Calculated properties

[rev-vdW-DF2] Si(OEt)4 adsorbed on bare Co(0001), coverage 0.68 per nm², intact: d_min(O_ads-Co_surf) = 2.27 Å